Computed values

Formula, Symmetry, Case, Theory, Result
C2GaO6Rb, R-3, fixed RbAlC2O6 cell, r²SCAN+D3(BJ), lowest optical-branch frequency at the BZ center (negative for an imaginary mode) 92.52 cm⁻¹; ⟨ε_∞⟩ 2.669; long-wavelength refractive index n_∞ averaged over polarisation directions 1.634; extraordinary minus ordinary refractive index -0.189
Hf3Zr2S6Se4, P3m1, at 2 GPa, PET-OMat-S+D3(BJ) (machine-learned potential), lowest optical-branch frequency at the BZ center (negative for an imaginary mode) 19.20 cm⁻¹
Al3As3Ga2Sb2, Imm2, -, MACE-MPA-0+D3(BJ) (machine-learned potential), lowest optical-branch frequency at the BZ center (negative for an imaginary mode) 52.58 cm⁻¹
NbRuBi, F-43m, -, DFT (LDA), lowest optical-branch frequency at the BZ center (negative for an imaginary mode) 166.2 cm⁻¹
Cu2HgIr, P4/mmm, fixed Cu2IrZn cell, DFT-PBEsol, lowest optical-branch frequency at the BZ center (negative for an imaginary mode) 106.1 cm⁻¹
ordered Ta0.5Nb0.5Bi, Pmm2, -, N12, lowest optical-branch frequency at the BZ center (negative for an imaginary mode) 44.77 cm⁻¹
C3MoNbZr2, R3m, -, SevenNet-l3i5 (machine-learned potential), lowest optical-branch frequency at the BZ center (negative for an imaginary mode) 89.84 cm⁻¹
MoTa3W2, P4/mmm, -, SG4, lowest optical-branch frequency at the BZ center (negative for an imaginary mode) 70.21 cm⁻¹